Calculated properties

1. LiTaO3 [C2/m]: HSE06 hybrid DFT computed direct gap E_g,dir 5.234 eV [experiment: LiTaO3 (R3c): smallest direct gap = 4.9 eV (298 K)]
2. CaIn2PbBr6 [R3], +1.5% uniaxial strain along [0001]: r2SCAN meta-GGA V/N 37 A^3/atom
3. InAlPSb [R3m, rhombohedral], keeping the GaAlPSb lattice: DFT (PBEsol) DOS within ~0.2 eV of E_F 0.122 states/eV per atom
4. LiPbF3 [R3m]: MS1 electron band mass 0.46 m_0